Calculated properties

formula	space group	case	method	remark	result
(100)-oriented tetragonal La4CoBi2 surface	I4/mmm	film thickness 7.4 Å	SOGGA	-	DOS within ~0.2 eV of EF 1.074 states/eV per atom
(100)-oriented tetragonal SrZnIn2Sn surface	I4mm	film thickness 7.1 Å	r2SCAN+D3(BJ)	doubtful	DOS within ~0.2 eV of EF 0.409 states/eV per atom
tetragonal ZrTa2Si2	P4/mbm	-	HSE06	-	DOS within ~0.2 eV of EF 0.166 states/eV per atom
(110)-oriented tetragonal FeCo4 surface	I4/m	film thickness 13.2 Å	r2SCAN	-	DOS within ~0.2 eV of EF 0.790 states/eV per atom; degree of spin polarisation around EF -66.61 %; largest on-site spin moment 2.994 μ_B
(110)-oriented cubic MgHfNiCu surface	F-43m	film thickness 6.6 Å	SG4	-	DOS within ~0.2 eV of EF 0.606 states/eV per atom
Ir5CuAl4	P4/mmm	(110) surface, 8.4 Å film	LDA	-	DOS within ~0.2 eV of EF 0.661 states/eV per atom
NbWGe4	C2/m	(110) surface, 12.4 Å film	WC	-	DOS within ~0.2 eV of EF 0.482 states/eV per atom
(11-20)-oriented rhombohedral AuBi2Sb surface	R-3m	film thickness 10.7 Å	rMS-RPBEl	doubtful	DOS within ~0.2 eV of EF 0.423 states/eV per atom
(10-10)-oriented trigonal Mg2HfPt3 surface	P-3m1	film thickness 11.8 Å	rev-vdW-DF2	-	DOS within ~0.2 eV of EF 0.496 states/eV per atom
V5Al2	C2/m	(100) surface, 4.6 Å film	PBEsol	-	DOS within ~0.2 eV of EF 1.198 states/eV per atom
(100)-oriented orthorhombic NbW2Mo4 surface	Fmmm	film thickness 7.9 Å	r2SCAN	-	DOS within ~0.2 eV of EF 0.855 states/eV per atom
cubic TiMnRuAl	F-43m	-	WC	-	DOS within ~0.2 eV of EF 1.000 states/eV per atom; mean Fermi velocity ⟨vF⟩ 1.721 10⁵ m/s; degree of spin polarisation around EF -92.64 %; largest on-site spin moment 1.986 μ_B